According to DD-PBE0 on HSE06 geometries, nitrogen at the oxygen position paired with silicon at the indium position in bixbyite In2O3 (charge +1, spin 1/2, on the In site with 6 O at a mean 2.19 Å, about C1 symmetry, nucleus: In with 1 N at 2.12 Å and 4 O at 2.17 to 2.22 Å, 2.12 Å from the atom with the most spin) (remark: this charge is never the stable one; the isotropic part lacks core polarization) has an indium-115 isotropic HFC constant of -255 MHz and an anisotropic ¹¹⁵In hyperfine interaction constant b (A∥ = a + 2b) of -3.48 MHz. At the DD-PBE0 on HSE06 geometries level, aluminum at the zinc position paired with a zinc vacancy in monoclinic InGaZnO4 (space group P2/m, #10) (Ga and Zn ordered in rows, charge 0, spin 1/2, about C1 symmetry, nucleus: In with 6 O at 2.10 to 2.28 Å, 4.62 Å from the atom with the most spin) (remark: this charge is never the stable one; the isotropic part lacks core polarization) shows an indium-115 isotropic HFC constant of -14.5 MHz and an anisotropic ¹¹⁵In hyperfine interaction constant b (A∥ = a + 2b) of 0.42 MHz.